{"compound": "HfN2Pb", "space_group": "P4/nmm", "system": "on the lattice of BaHfN2", "method": "HSE06", "⟨dNN⟩ [Å]": 2.178, "average of the 5 shortest interatomic distances from the Pb site [Å]": 2.812}
{"compound": "La2W", "space_group": "I4/mmm", "method": "PET-MAD-S 1.6 (machine-learned potential)", "remark": "without LO-TO splitting", "maximum zone-center phonon frequency (no LO-TO splitting) [cm^-1]": 182}